Calculations on CsRbAu2Cl2F4 (Cm) with HSEsol+SOC (remark: without LO-TO splitting) yield a highest phonon wavenumber at q = 0 (without LO–TO splitting) of 613 cm^-1.
Calculations on Al4Ni3Pt (Cmmm) with SevenNet-l3i5 (machine-learned potential) (remark: doubtful: it relaxed to a cell whose proportions differ from the given one's by over 8%; without LO-TO splitting) yield a highest phonon wavenumber at q = 0 (without LO–TO splitting) of 377 cm^-1.
Calculations on Ge2STeSe2 (Cm) with rVV10 (remark: without LO-TO splitting) yield a highest phonon wavenumber at q = 0 (without LO–TO splitting) of 357 cm^-1.
Calculations on AlGaTaTi (Pmmm) with HSE06 (remark: without LO-TO splitting) yield a highest phonon wavenumber at q = 0 (without LO–TO splitting) of 331 cm^-1.
With PET-OMat-S (machine-learned potential), we obtain for Al2CuNi (R3m) (remark: without LO-TO splitting) a highest phonon wavenumber at q = 0 (without LO–TO splitting) of 339 cm^-1.
Calculations on SnPbSSe (R3m) (ε = +1.6% along [1-100], all other strain components zero) with r2SCAN (remark: doubtful: the cells may differ in a second way, such as a distortion that only some of them made, so their differences needn't come from the stated change; without LO-TO splitting) yield a highest phonon wavenumber at q = 0 (without LO–TO splitting) of 229 cm^-1.
With HSE06, we obtain for kotulskite (PdTe) (P63/mmc) (remark: without LO-TO splitting) a highest phonon wavenumber at q = 0 (without LO–TO splitting) of 181 cm^-1.
Calculations on Ge2TeSe4S2 (C2) (on the lattice of Sn2TeSe4S2) with rVV10 (remark: without LO-TO splitting) yield a highest phonon wavenumber at q = 0 (without LO–TO splitting) of 262 cm^-1.